MoTaV2Si4 (Pmm2), zirconium at the vanadium position (Zr_{V}) (next to 6 Si, 4 Ta and 2 V), 12.5% Zr | GGA-PBEsol | lattice constant a 2.977 Å | lattice constant b 7.824 Å | lattice constant c 4.909 Å | mean distance from the doped site to its 12 nearest neighbours 2.835 Å | change in volume per atom 2.400 %
Hf5CN4 (R-3m) | r²SCAN | lattice constant a 3.212 Å | lattice constant c 39.23 Å